Simulation summary

SnWTe4 (space group P2/m) | r2SCAN+rVV10 (remark: doubtful: it includes the strain energy of another functional's geometry) | enthalpy of formation: 0.00 eV atom⁻¹
ordered In<sub>0.25</sub>Ga<sub>0.75</sub>P<sub>0.25</sub>As<sub>0.75</sub> (space group Pm, No. 6), -1.5% uniaxial strain along [010] | AM05 | volume: 23.8 Å^3/atom
ordered Ga<sub>0.5</sub>Al<sub>0.5</sub>N (space group P3m1, No. 156) | DFT (PBEsol) | elastic constant C<sub>33</sub>: 382.4 GPa | elastic constant C<sub>44</sub>: 96.97 GPa | ν (Hill average): 0.261 | empirically predicted hardness H<sub>V</sub>: 16.93 GPa | polycrystalline longitudinal sound velocity: 8.553 km s⁻¹ | transverse elastic wave velocity in the polycrystal: 4.868 km s⁻¹
Ba<sub>2</sub>SnTiO<sub>6</sub> (space group Pmm2, No. 25) | hybrid DFT (HSE06) | calculated bandgap energy: 3.18 eV
LaLuAl<sub>2</sub>O<sub>6</sub> (space group P4/mmm, No. 123) | hybrid DFT (HSE06) | calculated minimum vertical band gap: 5.222 eV
AlB3As4 (space group P-43m) | hybrid DFT (HSE06) | calculated bandgap energy: 1.59 eV
TiMoRu<sub>2</sub>N<sub>2</sub> (space group P4mm, No. 99) | DFT-LDA | volume: 11.5 Å^3/atom
As2Se3 (space group C2/m), on the lattice of As2Te3 | r2SCAN+D3(BJ) | average nearest-neighbor distance: 2.480 angstrom | average distance from the Se site to its first coordination shell: 2.826 angstrom